With DFT-LDA, we obtain for RbAsF4 (space group C2) a theoretical band gap of 4.6 eV. With DFT (PBEsol), we obtain for Cs2Ca2AsSb (space group P4mm) an εs of 12.